Computed values

Al at a substitutional site next to Be at a substitutional site in cubic diamond (C) (+1 charge state, spin-1, near-C_3v symmetry) was studied in DD-PBE0 on HSE06 geometries (remark: such values missed their lab check; not corrected for spin contamination), where its axial ZFS DSS from the spin-spin interaction alone equals 1473 MHz and its absolute value of the rhombic ZFS parameter E (spin-spin part) equals 0.00 MHz.